DFT results

r²SCAN gives substitutional palladium on the nickel site (PdNi) (next to 4 Fe, 4 Mn and 4 Ni) in tetragonal Mn$_2$Fe$_3$Ni$_3$ (P4mm) (1-in-12 replacement) (remark: doubtful) a substitution energy of -0.20 eV.
r²SCAN predicts that the (110) surface of Ti2MoCu (P4/mmm) (6.7 Å film) has a surface energy of 2.19 J/m².
GGA-PBEsol gives hexagonal Y$_3$Ag$_3$Si$_2$Ge (P-62m) a formation energy of -0.70 eV per atom.
HSE predicts that monoclinic Y$_3$BiTe$_2$(010) surface (C2/m) (slab thickness = 13.0 Å) has a computed band gap of 0.00 eV.